| Formula | Space group | System | Theory | Remark | Result |
|---|---|---|---|---|---|
| monoclinic Ca3Ga4Al2 | C2/m | - | SevenNet-0 (machine-learned potential) | - | bulk elastic modulus 46 GPa |
| orthorhombic Hf2IrSi2 | Immm | (100) surface, 3.8 Å film | r²SCAN+SOC | - | work function 4.4 eV |
| MgCdHg6S8 | P-42m | - | hybrid DFT (HSE06) | - | cell length a 5.885 Å; length of lattice vector c 11.77 Å |
| monoclinic TiSn2Pt2Se10 | C2/m | atomically thin sheet, 1 layer | HSE06+D3(BJ) | - | IP 6.1 eV |
| monoclinic PdAuAg4 | C2/m | - | optPBE-vdW | - | density of states within about 0.2 eV of the Fermi energy 0.268 states/eV per atom |
| orthorhombic K2V2HF3Cl4 | Fmmm | - | N12 | - | net magnetic moment μ 0.3 μ_B/atom |
| K2NiF6 | Fm-3m | neutral F vacancy, 36-atom cell | r²SCAN+rVV10 | - | computed largest eigenvalue gap in the neighborhood of the Fermi level 1.270 eV; computed ε(lowest unoccupied) − ε(highest occupied) 1.270 eV |
| HfTi3Al2 | P-3m1 | Zr substituting for Ti (14-fold site), 16.7% Zr | DFT (r2SCAN) | - | cell length a 4.632 Å; length of lattice vector c 5.746 Å; doped-site bond distance d_avg, averaged over the 14 nearest neighbours 3.037 Å; relative change in volume per atom 3.011 % |
| tetragonal Ta2Nb2Mn | I4/mmm | - | HISS | - | computed band gap 0.0 eV |
| HgMg3Te4 | Pmm2 | - | WC | - | computed band gap 1.4 eV |
| tetragonal HfCuSn | I4/mmm | substitutional Bi impurity at the Sn site, 1 in 10 | DFT (PBEsol) | - | substitution energy E_sub 0.8 eV |
| TaW4Mo | P21/m | - | hybrid DFT (HSE06) | doubtful: it includes the strain energy of another functional's geometry | ΔHf -0.1 eV/atom |
| Ir2Si | Pnma | Au substituting for Si, 1 in 8 | hybrid DFT (HSE06) | - | substitution energy E_sub 4.4 eV |
| MgBe2S3 | Cc | (010) surface, 5.5 Å film | evGW0@PBEsol | - | computed direct gap Eg,dir 5.487 eV |
| orthorhombic AuSn4Sb3 | Pmn2_1 | (010) surface, 8.0 Å film | r²SCAN+SOC | doubtful: it includes the strain energy of another functional's geometry | surface energy 0.3 J m⁻² |
| La4SbSe2S | Fmmm | - | PET-MAD-S 1.6 (machine-learned potential) | - | G_Hill 32.89 GPa; Hill-averaged Young's modulus 84.53 GPa; largest normal-mode wavenumber at the simulation cell's Brillouin-zone center 207.9 cm⁻¹; enthalpy of mixing ΔH_mix from the Pmmm end members La4SbSe3 and La4SbS3 10.49 meV/atom; νH 0.285; longitudinal acoustic velocity (polycrystalline average) 4.216 km s⁻¹ |
| perovskite YGaO3 | Pnma | substitutional Sc impurity at the Y site, 1 in 8 | PET-OMat-S (machine-learned potential) | - | substitution energy E_sub 0.7 eV |
| tetragonal NbVCu2Ge4 | P4mm | neutral H interstitial, 32-atom cell | HISS | - | density of states within about 0.4 eV of the Fermi energy 0.157 states/eV per atom |
| orthorhombic TaNiPdAu | F222 | - | DFT (r2SCAN) | - | density 15.20 g/cc; mean nearest-neighbour (NN) spacing 2.755 Å; avg. distance from Pd to its 12 NNs 2.758 Å; avg. distance from Ni to its 12 NNs 2.758 Å |
| monoclinic Cu2InAlS2Se2 | C2 | - | hybrid DFT (HSE06) | - | V/N 22 Å³/atom |
| CsCl-type LaAg | Pm-3m | (110) surface, 15.9 Å film | DFT (PBEsol) | - | surface energy 0.8 J m⁻² |
| monoclinic Ga4Al2N3P3 | P2 | neutral Al-site vacancy (site 2 of 2), 24-atom cell, from the pure elements | DFT (PBEsol) | - | formation enthalpy 3.3 eV |
| UCuBi2 | P4/nmm | (100) surface, 6.8 Å film | hybrid DFT (HSE06) | not the ground state | computed band gap 0.0 eV |
| orthorhombic CrMoAs2 | Pmc2_1 | - | DFT (LDA) | - | density of states within about 0.2 eV of the Fermi energy 0.847 states/eV per atom |